formula	theory	remark	result
Ge0.5Se0.29Te0.21 glass	r2SCAN+rVV10	a learned potential made the glass	density (d) 5.109 g cm⁻³; Young's modulus E 29.345 GPa; ⟨CN⟩ 3.000; mean nearest-neighbour bond distance 2.580 Å; ΔEf -0.037 eV atom⁻¹
amorphous Si18Ge13Se47Te22	r2SCAN+rVV10	a learned potential made the glass; this method failed its lab check; its conductivities tend to be low	κAF at room temperature 0.138 W/(m·K); 300 K thermal diffusivity 0.115 mm²/s